Computed values

According to transition-state theory on r2SCAN+rVV10, the reaction HfI4 → HfI3* + I* at a full inhibitor layer of butylphosphonic acid (bound by BuPO3H2 → PC4H10O3* + ½ H2; 5.7 per nm²), less one molecule per cell, on bare Ru(0001) slab (A = 1.57 nm², P = 10 Pa) (remark: not checked against measurements; from a constrained structure, not a true saddle; includes a rearrangement of the surface; the inhibitors move aside, over an unknown barrier; the reference layer relaxed to a lower form; the top may be a constrained point on the way into the layer; with estimated vibrations) has a base-10 logarithm of the Arrhenius A factor for reaction from the adsorbed precursor state in s⁻¹ at 250 °C of 12.1 and a log10 of the rate constant from the adsorbed state in s⁻¹ at 250 °C of -7.0.